{"compound": "Mg2HgZnTe4", "space_group": "Pmm2", "system": "+0.8% biaxial strain in the (100) plane", "method": "DFT (PBEsol)", "average volume per atom [Å3/atom]": 32.5}
{"compound": "CsNaTeBr₄Cl₂", "space_group": "C2, no. 5", "method": "DFT (r2SCAN)", "average volume per atom [Å3/atom]": 39.7}
{"compound": "SrGa₂S₂Se₂", "space_group": "Cccm, no. 66", "method": "PET-MAD-S 1.6+D3(BJ) (machine-learned potential)", "average volume per atom [Å3/atom]": 24.9}
{"compound": "PdSbAs", "space_group": "Pmn2₁, no. 31", "system": "+1.6% (001) biaxial strain", "method": "SevenNet-0 (machine-learned potential)", "remark": "doubtful: it relaxed to a cell whose proportions differ from the given one's by over 8%", "average volume per atom [Å3/atom]": 22.2}